DFT results

amorphous InGaZnO4 of low density (4.75 g/cm³), 13 O atoms (those within 4 Å of the defect) at an O vacancy (charge +2; the missing O was bonded to 1 In, 1 Ga and 1 Zn; nearest metals Zn at 2.0 Å, In at 2.3 Å, Ga at 2.9 Å, Zn at 3.2 Å and Ga at 3.3 Å); r2SCAN (remark: not checked against measurements; a learned potential made the glass; without the cell's charged background, about 0.2 eV higher per unit of positive charge); mean O 1s ΔBE (initial state, same atoms, defective minus defect-free) 0.22 eV